monoclinic VTi3Mg2S8 (space group Cm)
functional: r2SCAN
μ0M: 0.21 T
Fermi-level spin polarization: 100 %

Rb2PuSnTe4 (space group P2/m)
functional: r²SCAN+rVV10
μ0M: 0.18 T
Fermi-level spin polarization: 16 %

Sc3TaCo4 (space group Pmmm)
functional: r2SCAN
μ0M: 0.22 T
Fermi-level spin polarization: 56 %

monoclinic ZrPu2Ca3N6 (space group C2/m)
functional: r2SCAN
μ0M: 0.54 T

LiCrV2O7 (space group C2)
functional: r²SCAN+U
μ0M: 0.27 T

orthorhombic CrCoRb2S4 (space group Fddd)
functional: r²SCAN+rVV10
μ0M: 0.057 T

trigonal Am2KCl6 (space group P-31m)
functional: r²SCAN+rVV10
μ0M: 0.52 T
Fermi-level spin polarization: 100 %

monoclinic Np2CaLiO8 (space group Cm)
functional: r²SCAN+U
μ0M: 0.071 T

monoclinic Mg2Ag4F9 (space group C2/c)
functional: r2SCAN
μ0M: 0.056 T
Fermi-level spin polarization: -100 %

rhombohedral PuCe3Cs4Se8 (space group R-3m)
functional: r²SCAN+rVV10
μ0M: 0.13 T

Ni2Rh (space group Immm)
functional: r2SCAN
μ0M: 0.85 T
Fermi-level spin polarization: -55 %

Na4AgTeO6 (space group C2/c)
functional: r2SCAN
μ0M: 0.079 T

monoclinic NpAc2O5 (space group C2/c)
functional: r²SCAN+U
μ0M: 0.25 T

tetragonal SnSc2Y (space group P4/mmm)
functional: r2SCAN
μ0M: 0.30 T
Fermi-level spin polarization: 50 %

monoclinic EuNaP4O12 (space group P21/c)
functional: r2SCAN
μ0M: 0.30 T

La4RuPd (space group C2/c)
functional: r2SCAN
μ0M: 0.021 T
Fermi-level spin polarization: -2 %

Yb2Pt(BO3)2 (space group P-1)
functional: r2SCAN
μ0M: 0.17 T
Fermi-level spin polarization: -100 %

La8IrAu2C (space group P-1)
functional: r2SCAN
μ0M: 0.029 T
Fermi-level spin polarization: 11 %

trigonal AuCo8Hf3 (space group P3m1)
functional: r2SCAN
μ0M: 0.76 T
Fermi-level spin polarization: -51 %

monoclinic V2IrKO8 (space group C2/m)
functional: r2SCAN
μ0M: 0.12 T
Fermi-level spin polarization: -100 %

monoclinic Rh2CuAg3O6 (space group C2/m)
functional: r²SCAN+U
μ0M: 0.16 T
Fermi-level spin polarization: -91 %

orthorhombic Ta2Mn3Se8 (space group Pbam)
functional: r2SCAN
μ0M: 0.35 T
Fermi-level spin polarization: -100 %

orthorhombic NpNiBaS3 (space group Cmcm)
functional: r2SCAN
μ0M: 0.26 T

tetragonal AuPt2Cr (space group P4/mmm)
functional: r2SCAN
μ0M: 0.64 T
Fermi-level spin polarization: 64 %

RbNaNpCl5 (space group C2/c)
functional: r²SCAN+rVV10
μ0M: 0.18 T

tetragonal RhFeSc2 (space group P4/mmm)
functional: r2SCAN
μ0M: 0.26 T
Fermi-level spin polarization: -52 %

Fe4ZnAl (space group Cmcm)
functional: r2SCAN
μ0M: 1.59 T
Fermi-level spin polarization: -20 %

orthorhombic Ga3Ir3Ni (space group Cmmm)
functional: r2SCAN
μ0M: 0.092 T
Fermi-level spin polarization: -35 %

hexagonal V3Hf2Ge (space group P63/mmc)
functional: r2SCAN
μ0M: 0.12 T
Fermi-level spin polarization: 16 %

monoclinic UNaRb2I6 (space group P21/c)
functional: r²SCAN+U
μ0M: 0.077 T

Fe3Co4Ga (space group P4/mmm)
functional: r2SCAN
μ0M: 1.90 T
Fermi-level spin polarization: 80 %

orthorhombic RhNiFe14 (space group Cmmm)
functional: r2SCAN
μ0M: 2.44 T
Fermi-level spin polarization: -49 %